Calculated properties

Zr$_{3}$Rh$_{2}$AuAl$_{3}$ (P-62m)
functional: DFT-PBEsol
remark: without LO-TO splitting
maximum zone-center phonon frequency (no LO-TO splitting): 332 cm^-1

HfV$_{6}$Ge$_{6}$ (P6/mmm)
functional: PET-MAD-S 1.6 (machine-learned potential)
remark: without LO-TO splitting
maximum zone-center phonon frequency (no LO-TO splitting): 360 cm^-1

CsPbAs (R3m)
functional: DFT-PBEsol
remark: doubtful: it relaxed to a cell whose proportions differ from the given one's by over 8%; without LO-TO splitting
maximum zone-center phonon frequency (no LO-TO splitting): 171 cm^-1

Sc$_{6}$SiS$_{5}$ (C2/m)
functional: PET-OMAD-S (machine-learned potential)
remark: without LO-TO splitting
maximum zone-center phonon frequency (no LO-TO splitting): 383 cm^-1

CaNiSb$_{2}$ (P4/nmm)
functional: SevenNet-0 (machine-learned potential)
remark: without LO-TO splitting
maximum zone-center phonon frequency (no LO-TO splitting): 177 cm^-1

Mo$_{4}$Cr$_{5}$ (I4/mmm)
functional: SevenNet-0 (machine-learned potential)
remark: without LO-TO splitting
maximum zone-center phonon frequency (no LO-TO splitting): 256 cm^-1

Y6In2N (Fm-3m)
functional: DFT-PBEsol
remark: without LO-TO splitting
maximum zone-center phonon frequency (no LO-TO splitting): 407 cm^-1

CoAgCu$_{2}$ (R3m)
functional: EAM (force field)
remark: without LO-TO splitting
maximum zone-center phonon frequency (no LO-TO splitting): 260 cm^-1

Cs$_{4}$RhO$_{4}$ (C2/m)
functional: SevenNet-l3i5 (machine-learned potential)
remark: without LO-TO splitting
maximum zone-center phonon frequency (no LO-TO splitting): 598 cm^-1

Mg$_{2}$Pt$_{3}$Pd$_{8}$ (P-1)
functional: DFT-PBEsol
remark: without LO-TO splitting
maximum zone-center phonon frequency (no LO-TO splitting): 280 cm^-1

Fe$_{9}$Ge (C2/m)
functional: MACE-MPA-0 (machine-learned potential)
remark: without LO-TO splitting
maximum zone-center phonon frequency (no LO-TO splitting): 266 cm^-1

Rh$_{4}$PdAl$_{5}$ (P4/mmm)
functional: DFT-PBEsol
remark: without LO-TO splitting
maximum zone-center phonon frequency (no LO-TO splitting): 404 cm^-1

Y$_{2}$ZrSb$_{3}$ (I4/mmm)
functional: DFT-PBEsol
remark: without LO-TO splitting
maximum zone-center phonon frequency (no LO-TO splitting): 197 cm^-1

ScFe$_{4}$As$_{2}$ (P4$_{2}$/mnm)
functional: PET-OMat-S (machine-learned potential)
remark: without LO-TO splitting
maximum zone-center phonon frequency (no LO-TO splitting): 336 cm^-1

TaGa$_{2}$Al (I4/mmm)
functional: PET-OMAD-S (machine-learned potential)
remark: without LO-TO splitting
maximum zone-center phonon frequency (no LO-TO splitting): 330 cm^-1

NiAuSn$_{2}$ (Pmmn)
functional: SevenNet-l3i5 (machine-learned potential)
remark: without LO-TO splitting
maximum zone-center phonon frequency (no LO-TO splitting): 192 cm^-1